First-principles data

ordered SrZr0.5Ti0.5O3 (space group P4/mmm, tetragonal) by HSE => calculated band gap E_g 3.24 eV
ZnMnSeTe (space group R-3m), on the lattice of CdMnSeTe by DFT-LDA => density of states N(E) averaged over approximately E_F ± 0.2 eV 0.482 states/eV per atom, spin polarization P close to the Fermi level -1.71 %, largest local spin magnetic moment μ_spin 3.877 μB
MgSiO3 (magnesium metasilicate) (space group Cm, monoclinic), under biaxial strain of +0.75% in the (100) plane by PBE+D3 => calculated minimum direct energy gap 1.598 eV; vs experiment: unstrained MgSiO3 (enstatite, Pbca): band gap = 8.8 eV (300 K, normal-incidence specular reflectance)
LiMo3S6 (space group P-3m1, trigonal) by RPBE (remark: doubtful: it includes the strain energy of another functional's geometry) => E_f -0.55 eV per atom
TaNbB2 (space group Amm2), +1% uniaxial strain along [100] by GGA-PBEsol => first-shell Ta bond distance (max.) 2.550 Å, average transverse strain -0.224 %
ordered Ga0.4Al0.6Sb (space group Cm, monoclinic) by GGA-PBE => conduction-band effective mass 0.04 m0
CaPdCoP2 (space group I-4m2, tetragonal) by PET-OMat-S (machine-learned potential) => V/N 15.6 Å^3/atom
Sn2GeSiO8 (space group Cmmm), -1.2% uniaxial strain along [001] by GGA-PBEsol => static dielectric constant κ 13.0
YInN2 (space group P21/m, monoclinic) by GGA-PBEsol => calculated minimum direct energy gap 0.811 eV
Hf3BC2 (space group I4/mmm), at 8 GPa by GGA-PBE => calculated band gap E_g 0.00 eV
RbYCr2O6 (space group P4/mmm, tetragonal), AFM, alternating (001) planes by GGA-PBE => V/N 11.2 Å^3/atom
B2 rubidium chloride, under biaxial strain of +2.4% in the (110) plane, other dimensions fixed by GGA-PBEsol => lowest zone-center optical phonon frequency (negative if imaginary) 77.89 cm^-1, one-third of the trace of the high-frequency dielectric tensor 2.684, orientationally averaged refractive index in the long-wavelength limit 1.638; vs experiment: unstrained RbCl (phase not stated): electronic permittivity = 2.19 (4 K); unstrained RbCl (rocksalt, Fm-3m): refractive index = 1.49 (single crystal)